Computed values

Q: What does N12 give for Au6Sb3Te2Se in Cm (remark: doubtful: it includes the strain energy of another functional's geometry)?
A: The mixing energy relative to Au₂SbTe and Au₂SbSe in the R3m structure is 2.376 meV per atom.